{"compound": "hexagonal LiIn₃Ta₂O₆", "space_group": "P6₃/mcm", "method": "r²SCAN+rVV10", "compression modulus [GPa]": 75}
{"compound": "Ba4SrO4", "space_group": "I4mm", "method": "DFT-r2SCAN", "compression modulus [GPa]": 40}
{"compound": "orthorhombic Nd₂WO₆", "space_group": "P2₁2₁2₁", "method": "DFT-HSE06", "remark": "4f moments left out", "net magnetic moment μ [μ_B/atom]": 0.00}
{"compound": "orthorhombic ScZr₅Be₂B₁₀", "space_group": "Amm2", "method": "DFT-r2SCAN", "enthalpy of formation [eV per atom]": -0.90}
{"compound": "trigonal CsZn₂GaSiAs₂S₂", "space_group": "P3m1", "system": "temperature: 300", "method": "Boltzmann equation in PET-MAD, on a structure that the potential relaxed and DFT didn't", "MLIP-BTE ⟨κ_lat⟩ at 300 K [W m-1 K-1]": 5.54, "lattice thermal conductivity along the most conductive direction at 300 K from the Boltzmann transport equation with a machine-learned potential [W m-1 K-1]": 7.03, "min. principal κ_L (300 K, BTE, MLIP) [W m-1 K-1]": 2.57, "ratio of maximum to minimum directional lattice thermal conductivity at 300 K from the Boltzmann transport equation with a machine learning interatomic potential": 2.73, "orientation-averaged phonon thermal conductivity at 300 K excluding phonon-isotope scattering (BTE with MLIP force constants) [W m-1 K-1]": 5.67, "mean frequency-normalised phonon linewidth at 300 K from MLIP-based Boltzmann transport [%]": 1.32}
{"compound": "orthorhombic Ba₄MgGe₂N₆", "space_group": "Fddd", "method": "DFT-r2SCAN", "net magnetic moment μ [μ_B/atom]": 0.00}
{"compound": "Tl2CoMnO6", "space_group": "P21/c", "system": "start: HSE06", "method": "spin-polarised G0W0@HSE06", "height of the lowest empty d state above the conduction band bottom from one-shot GW on top of HSE06 [eV]": 1.27}
{"compound": "orthorhombic Sr₂PtP₂", "space_group": "Immm", "method": "r²SCAN+rVV10", "enthalpy of formation [eV per atom]": -1.21}
{"compound": "cubic MgPtGe", "space_group": "F4̄3m", "method": "DFT-r2SCAN", "cell volume per atom [Å³ per atom]": 18.4}
{"compound": "orthorhombic WCoB", "space_group": "Pnma", "method": "DFT-PBEsol", "enthalpy of formation [eV per atom]": -0.51}
{"compound": "orthorhombic TaWB", "space_group": "Ima2", "method": "DFT-PBEsol", "mass density [g/cm3]": 16.35, "energy above the convex hull of competing phases [meV atom⁻¹]": 130, "D(E_F) [per eV per atom]": 0.25}
{"compound": "trigonal Ra₂Ni₂Cu (0001)", "space_group": "P3̄m1", "system": "spin-unpolarized", "method": "DFT-r2SCAN", "electron work function [eV]": 2.55}
{"compound": "monoclinic PtPo₇O₁₆", "space_group": "C2", "method": "DFT-r2SCAN", "net magnetic moment μ [μ_B/atom]": 0.00}
{"compound": "monoclinic Gd₃AlTa₄O₁₂", "space_group": "Pm", "method": "DFT-HSE06", "calculated min. direct gap [eV]": 1.81, "calculated band gap with SOC [eV]": 1.82, "mass density [g/cm3]": 9.54, "energy above the convex hull of competing phases [meV atom⁻¹]": 106}
{"compound": "hexagonal TiBeC", "space_group": "P6₃/mmc", "method": "DFT-r2SCAN", "electron-phonon resistivity at 300 K [micro-ohm cm]": 10.1}
{"compound": "cubic perovskite BaZrO₃", "method": "PBEsol, of the electrons alone, at long wavelengths", "real part of the refractive index": 2.221, "refractive index anisotropy (Δn)": 0.000}